* wurtzite aluminum nitride, Be-for-Al substitution paired with a Ti-for-Al substitution, charge +1, spin 1/2, about Cs symmetry, nucleus: Al with 4 N at 1.87 to 1.90 Å, 1.89 Å from the atom with the most spin, mean of 2 alike: r2SCAN on HSE06 geometries e²qQ/h of ²⁷Al 4.65 MHz, net unpaired spin inside the atomic Voronoi polyhedron -0.003 electrons
* corundum (alumina), Bi-for-Al substitution, charge +1, spin 1/2, about C3 symmetry, nucleus: Al with 6 O at 1.84 to 1.98 Å, 3.23 Å from the atom with the most spin, mean of 3 alike: HSE06 e²qQ/h of ²⁷Al 3.21 MHz, EFG asymmetry (V_xx − V_yy)/V_zz 0.69, net unpaired spin inside the atomic Voronoi polyhedron 0.000 electrons, s-orbital spin population in the atom's PAW sphere -0.001 electrons, integrated p spin density inside the atomic PAW sphere -0.001 electrons